compound & space group & case & method & remark & result \\
\hline
MeCHO adsorbed on amorphous SiO2 with 4.1 Si-CH3 per nm² & - & coverage 0.69 per nm², intact & ωB97M-V//r²SCAN+rVV10 & not checked against measurements; one small patch, and a learned potential made the glass; at best metastable, as a reacted form is lower in r2SCAN+rVV10 & adsorption energy, negative when adsorption is favourable -0.51 eV \\
orthorhombic tungsten(IV) oxide & Pnma & - & rev-vdW-DF2 & not checked against measurements & formation free energy at 200 °C including harmonic vibrational contributions, with solid W and O$_2$ gas at 1 bar as reference states -1.759 eV atom⁻¹; formation free energy at 300 °C including harmonic vibrational contributions, with solid W and O$_2$ gas at 1 bar as reference states -1.696 eV atom⁻¹; formation free energy at 400 °C including harmonic vibrational contributions, with solid W and O$_2$ gas at 1 bar as reference states -1.633 eV atom⁻¹ \\